We ran PET-OMAD-S (machine-learned potential) on Cd4Hg2STe5 (No. 156) and found that its energy of formation is -0.29 eV/atom. When B4In2P3Sb3 (No. 156) is calculated with HSE06 hybrid DFT, the mean electron mass is 0.21 m_e. When CdMg2Te5Zn2 (No. 160) is calculated with r2SCAN meta-GGA, the density is 4.833 g/cm³, the mean distance to the nearest neighbour is 2.722 Å, the lattice constant a is 4.475 Å, the lattice constant c is 55.26 Å and the mean distance from the Te site to its 4 nearest neighbours is 2.749 Å. We ran BEEF-vdW on Ba2MoNZn (No. 123) and found that its energy of formation is -0.13 eV/atom.